DFT results

Task: estimate the r2SCAN+rVV10+SOC result for Mg$_4$Zn$_3$ (space group R-3).
Answer: density of states within about 0.4 eV of the Fermi level 0.291 states/eV per atom

Q: What does HSEsol give for B substituting for C in Sc2RuAgC (space group P4/mmm) (1 in 6)?
A: The density of states within about 0.4 eV of the Fermi level is 0.441 states/eV per atom.

Task: estimate the rev-vdW-DF2 result for a neutral Se-on-S antisite in HfTiS2Se2 (space group P2/m) (24-atom cell).
Answer: density of states within about 0.4 eV of the Fermi level 0.247 states/eV per atom

Q: What does MACE-MPA-0 (machine-learned potential) give for TaRuO$_4$ (space group I4$_1$md)?
A: The elastic constant C44 is 78.75 GPa, the Poisson's ratio (Hill average) is 0.341, the longitudinal speed of sound in a polycrystal is 6.499 km/s, the transverse speed of sound in a polycrystal is 3.190 km/s and the elastic Debye temperature is 472.8 K.

Task: estimate the r2SCAN result for the (010) surface plane of Nb$_5$Ge (space group Cmmm) (film thickness 20.3 Å).
Answer: surface energy 2.67 J/m2

Q: What does MACE-MPA-0 (machine-learned potential) give for a neutral Pd vacancy defect (Vac$_\text{Pd}$) (next to 4 Au, 4 Pd and 4 Sn) in Pd$_2$AuSn (space group P4/mmm) (supercell size: 32 atoms, reference: pure elements)?
A: The formation energy is 0.93 eV.

Q: What does HSE06 give for the (11-20) surface plane of In$_2$Al$_3$P$_3$Sb$_2$ (space group R3m) (film thickness 6.2 Å) (remark: doubtful: it includes the strain energy of another functional's geometry)?
A: The surface energy is 0.59 J/m2.

Q: What does r2SCAN give for a neutral Ti antisite on the Hf site (Ti$_\text{Hf}$) in Hf$_2$Ti$_3$Rh (space group R-3m) (supercell size: 24 atoms, reference: pure elements) (remark: doubtful: it includes the strain energy of another functional's geometry)?
A: The formation energy is 0.28 eV.

Q: What does r2SCAN give for the (11-20) surface plane of Sc$_4$NiCu$_2$Ga (space group R-3m) (film thickness 9.1 Å)?
A: The work function is 3.61 eV.

Q: What does r2SCAN give for the (100) surface plane of Rh$_3$Cu (space group I4/mmm) (film thickness 9.3 Å)?
A: The work function is 5.03 eV.

Task: estimate the HSE06+D3 result for a sheet of HgTeSe2 (space group C2/m) (3 layers).
Answer: cleavage energy 0.40 J/m2

Q: What does HSE06 give for the (10-10) surface plane of YRu$_2$ (space group P6$_3$/mmc) (film thickness 4.5 Å)?
A: The calculated band gap is 0.00 eV.
Experimentally, bulk YRu2 (C14, P63/mmc) has a band gap of 0 eV (a metal, no gap).

Task: estimate the HSEsol result for a neutral O vacancy defect (Vac$_\text{O}$) (4-fold site) in Sr$_2$ZrTiO$_6$ (space group I4/m) (cell size N$_{atoms}$ = 30) (remark: doubtful: the moment doesn't fit the electron count, so bands are partly filled on this k-mesh).
Answer: calculated widest gap near the Fermi level 2.282 eV, calculated gap between filled and empty levels 0.000 eV, net spin moment of the cell 1.495 μB and largest spin moment on one atom 0.355 μB

Task: estimate the GW (G0W0@r2SCAN) result for KNbO3 (space group P4mm).
Answer: calculated widest gap near the Fermi level 2.808 eV and calculated gap between filled and empty levels 2.808 eV

Q: What does r2SCAN+rVV10 give for the (100) surface plane of Ti$_2$RuCoSi$_2$ (space group Pmn2$_1$) (film thickness 7.6 Å)?
A: The calculated band gap is 0.00 eV.

Task: estimate the r2SCAN result for LaTaO$_4$ (space group C2/c).
Answer: formation energy -3.56 eV/atom